DFT results

## AlIn3P4 [#215]
r²SCAN+rVV10 results
remark: doubtful: it includes the strain energy of another functional's geometry
E_mix (ref. InP and AlP, both F-43m): 8.643 meV/atom